When a surface Ru atom (bonded to 9 Ru, and to 2 C of the adsorbate; 1.0 Å below the adsorbate-free surface's top heavy atom) beside intact adsorbed hexafluorobutadiene on Ru(0001)-(2×2) with 0.25 ML of O in hcp sites (areal coverage of 0.99 per square nanometer) is calculated with PBEsol ΔSCF on r²SCAN+rVV10 geometries (remark: its lab check passed, but had no case like this; at best metastable, as a reacted form is lower; a bond of the surface opens), the Ru 3d5/2 binding energy (referenced to the Fermi level, calibrated to one measured line) is 279.81 eV and the Ru 3d5/2 BE shift from the substrate signal is -0.18 eV.
We ran r²SCAN ΔSCF on r²SCAN+rVV10 geometries on a surface Ru atom (bonded to 6 Al and 4 Ru, and to 2 C of the adsorbate; 0.2 Å above the adsorbate-free surface's top heavy atom) beside reacted MgCp2 (split into C5H5Mg (on Al and Ru) and C5H5 (on Ru)) on bare RuAl(110) (coverage 1.00 per nm²) (remark: its lab check passed, but had no case like this; its calibration, in a metal, may not carry over; other products may be lower) and found that its Ru 3d5/2 binding energy (referenced to the Fermi level, calibrated to one measured line) is 278.98 eV.